{"compound": "reaction Rh(acac)(cod)* → Rh(acac)* + cod* on Rh(211) precovered with 11.2 B per nm²", "system": "1.78 nm² cell, acac: acetylacetonate, cod: 1,5-cyclooctadiene", "method": "harmonic transition-state theory on r2SCAN+rVV10//rev-vdW-DF2", "remark": "the same calculation in rev-vdW-DF2 missed its lab check on clean surfaces' barriers; the barrier may be far too high, as the path may not begin at the reactant's lowest pose; DFT didn't follow the whole path; the slab's lower magnetic state isn't used; may be too fast, as any rise to the separated fragments isn't counted", "log10 of the reaction probability per collision from the gas (300 °C)": 0.0}
{"compound": "reaction Ir(EtCp)(chd)* → Ir(cyclo[CH2CHCHCHCHCH])(EtCp)* + H* on Ir(111) precovered with 3.7 NH per nm²", "system": "1.61 nm² cell, chd: 1,3-cyclohexadiene", "method": "harmonic transition-state theory on r2SCAN+rVV10//rev-vdW-DF2", "remark": "the same calculation in rev-vdW-DF2 missed its lab check on clean surfaces' barriers; the layer has a lower arrangement that the search missed; the search may have missed a lower arrangement of the layer; any barrier to entering the layer is left out; may be too fast, as any rise to the separated fragments isn't counted", "log10 of the reaction probability per collision from the gas (300 °C, if the layer doesn't block it)": -2.2}
{"compound": "surface reaction MoOCl3_ads → MoCl3_ads + O_ads on Mo(110) with 10.7 × 10¹⁴ cm⁻² of preadsorbed O", "system": "1.12 nm² cell", "method": "harmonic transition-state theory on optB88-vdW//rev-vdW-DF2", "remark": "the same calculation in rev-vdW-DF2 missed its lab check on clean surfaces' barriers; the layer has a lower arrangement that the search missed; the barrier may be far too high, as the path may not begin at the reactant's lowest pose; the layer rearranges into a higher form than its reference, and a lower one may exist; only an estimate, as no saddle converged; may be too fast, as any rise to the separated fragments isn't counted", "log10 of the reaction probability per collision from the gas (300 °C, if the layer doesn't block it)": 0.0}
{"compound": "the reaction Ru(PhEt)(chd)* → Ru(cyclo[CH2CHCHCHCHCH])(PhEt)* + H* on Ru(10-15) precovered with 11.8 H per nm²", "system": "1.69 nm² cell, PhEt: ethylbenzene, chd: 1,3-cyclohexadiene", "method": "harmonic transition-state theory on RPBE//rev-vdW-DF2", "remark": "the barrier may be too low, as DFT didn't follow the whole path; any barrier to entering the layer is left out; may be too fast, as any rise to the separated fragments isn't counted", "log10 of the reaction probability per collision from the gas (300 °C, if the layer doesn't block it)": -7.9}
{"compound": "reaction ScCp3* → ScCp2* + (Cp)* on Al/Sc-terminated Al3Sc(111) precovered with 10.3 Sc per nm²", "system": "2.03 nm² cell", "method": "harmonic transition-state theory on rev-vdW-DF2", "remark": "this method missed its lab check on clean surfaces' barriers; the program warned about an electronic state; only an estimate, as no saddle converged; may be too fast, as any rise to the separated fragments isn't counted", "log10 of the reaction probability per collision from the gas (300 °C)": 0.0}
{"compound": "the reaction Si2H6* → SiH3SiH2* + H* on Ru/Si-terminated CsCl-type RuSi(110) precovered with 13.4 O per nm²", "system": "0.97 nm² cell", "method": "harmonic transition-state theory on r2SCAN+rVV10//rev-vdW-DF2", "remark": "the same calculation in rev-vdW-DF2 missed its lab check on clean surfaces' barriers; the layer has a lower arrangement that the search missed; the saddle has no imaginary mode on a rigid slab; the surface itself rearranges; may include a further rebuilding of the surface; any barrier to entering the layer is left out; DFT didn't follow the whole path", "log10 of the reaction probability per collision from the gas (300 °C, if the layer doesn't block it)": -1.9}
{"compound": "the reaction SiCl4* → SiCl3* + Cl* on Si-terminated Mo3Si(110) precovered with 7.4 Br per nm²", "system": "1.35 nm² cell", "method": "harmonic transition-state theory on RPBE//rev-vdW-DF2", "remark": "the saddle has no imaginary mode on a rigid slab; the layer rearranges into a higher form than its reference, and a lower one may exist; a lower path may have been missed; may be too fast, as any rise to the separated fragments isn't counted", "log10 of the reaction probability per collision from the gas (300 °C, if the layer doesn't block it)": -38.9}
{"compound": "surface reaction IrF6* → IrF5* + F* over IrSi(011), Si-terminated, axes b < a < c, with a preadsorbed Si density of 7.6 per nm²", "system": "1.57 nm² cell", "method": "harmonic transition-state theory on RPBE//rev-vdW-DF2", "remark": "the surface itself rearranges; may be too fast, as any rise to the separated fragments isn't counted; further bonds break past the saddle", "log10 of the reaction probability per collision from the gas (300 °C)": 0.0}
{"compound": "reaction Al(CH3CH(CH2)CH3)3* → Al(CH3CH(CH2)CH3)2* + CH3CH(CH2)CH3* on Al-terminated RuAl(100) precovered with 1.9 CH3CH(CH2)CH3 per nm²", "system": "1.61 nm² cell", "method": "harmonic transition-state theory on optB88-vdW//rev-vdW-DF2", "remark": "the same calculation in rev-vdW-DF2 missed its lab check on clean surfaces' barriers; any barrier to entering the layer is left out; may be too fast, as any rise to the separated fragments isn't counted", "log10 of the reaction probability per collision from the gas (300 °C, if the layer doesn't block it)": 0.0}
{"compound": "splitting of CoH(PF3)4* into CoH(PF3)3* and PF3* on the silicon-terminated (111) face of CoSi2 already carrying 6.1 adsorbed cobalt atoms per square nanometer", "system": "1.49 nm² cell", "method": "harmonic transition-state theory on rev-vdW-DF2", "remark": "this method missed its lab check on clean surfaces' barriers; the program warned about an electronic state; no saddle, as the path falls straight to the products; may be too fast, as any rise to the separated fragments isn't counted; further bonds break past the saddle", "log10 of the reaction probability per collision from the gas (300 °C)": 0.0}
{"compound": "reaction AlI3* → AlI2* + I* on Al-terminated Al3Ti(110) precovered with 6.4 I per nm²", "system": "1.4 nm² cell", "method": "harmonic transition-state theory on rev-vdW-DF2", "remark": "this method missed its lab check on clean surfaces' barriers; the layer has a lower arrangement that the search missed; the surface itself rearranges; the layer rearranges into a higher form than its reference, and a lower one may exist; only an estimate, as no saddle converged; may be too fast, as any rise to the separated fragments isn't counted", "log10 of the reaction probability per collision from the gas (300 °C, if the layer doesn't block it)": -17.4}
{"compound": "HF* → F* + H* on Si-terminated C54 TiSi2(111) with 15.4 F/nm² precoverage", "system": "1.36 nm² cell", "method": "harmonic transition-state theory on optB88-vdW//rev-vdW-DF2", "remark": "the same calculation in rev-vdW-DF2 missed its lab check on clean surfaces' barriers; the layer has a lower arrangement that the search missed; the surface itself rearranges; counts from the reactant's rearranged layer; may include a further rebuilding of the surface", "log10 of the reaction probability per collision from the gas (300 °C, if the layer doesn't block it)": -3.6}
{"compound": "the reaction SiH3Cl* → SiH3* + Cl* on Si-terminated TaSi2(10-12) precovered with 7.9 CH3 per nm²", "system": "1.53 nm² cell", "method": "harmonic transition-state theory on optB88-vdW//rev-vdW-DF2", "remark": "the same calculation in rev-vdW-DF2 missed its lab check on clean surfaces' barriers; the layer has a lower arrangement that the search missed; the barrier may be far too high, as the path may not begin at the reactant's lowest pose; the saddle has no imaginary mode on a rigid slab; the surface itself rearranges; further bonds break past the saddle", "log10 of the reaction probability per collision from the gas (300 °C, if the layer doesn't block it)": -10.7}
{"compound": "Ni(iPr-amd)2* → Ni(CH3CH(CH3)NC(CH3)NC(CH3)CH3)(iPr-amd)* + H* on Al/Ni-terminated NiAl(110) precovered with 2.4 CH3 per 100 Å²", "system": "1.64 nm² cell, iPr-amd: N,N'-diisopropylacetamidinate", "method": "harmonic transition-state theory on r2SCAN+rVV10//rev-vdW-DF2", "remark": "the same calculation in rev-vdW-DF2 missed its lab check on clean surfaces' barriers; the barrier may be far too high, as the path may not begin at the reactant's lowest pose; the surface itself rearranges; any barrier to entering the layer is left out; may be too fast, as any rise to the separated fragments isn't counted", "log10 of the reaction probability per collision from the gas (300 °C, if the layer doesn't block it)": 0.0}
{"compound": "reaction Ni(CH2CHCH2)(Cp)* → Ni(cyclo[CCHCHCHCH])(CH2CHCH2)* + H* on Ni/Si-terminated NiSi(111) precovered with 7.8 Ni per nm²", "system": "1.16 nm² cell", "method": "harmonic transition-state theory on optB88-vdW//rev-vdW-DF2", "remark": "the same calculation in rev-vdW-DF2 missed its lab check on clean surfaces' barriers; may be too fast, as any rise to the separated fragments isn't counted", "log10 of the reaction probability per collision from the gas (300 °C)": 0.0}
{"compound": "the reaction WO2Cl2* → WOCl2* + O* on Si-terminated tetragonal WSi2(112) precovered with 4.8 CH3 per nm²", "system": "1.24 nm² cell", "method": "harmonic transition-state theory on optB88-vdW//rev-vdW-DF2", "remark": "the same calculation in rev-vdW-DF2 missed its lab check on clean surfaces' barriers; the saddle has no imaginary mode on a rigid slab; the surface itself rearranges; the layer rearranges into a higher form than its reference, and a lower one may exist; may be too fast, as any rise to the separated fragments isn't counted", "log10 of the reaction probability per collision from the gas (300 °C, if the layer doesn't block it)": 0.0}